When h-BN monolayer (free-standing) with a divacancy, plus one Ne atom (in its well within the opening) is calculated with r2SCAN+rVV10, the pore dilation, mean in-plane movement of the nearest B atoms away from the guest is 0.00 Å.
When a single Xe atom on freestanding pristine hexagonal 2L-SiO$_{2}$ (at the transition state for passing through) is calculated with r2SCAN+rVV10, the pore dilation, mean in-plane movement of the nearest O atoms away from the guest is 0.20 Å and the pore dilation, mean in-plane movement of the nearest Si atoms away from the guest is 0.07 Å.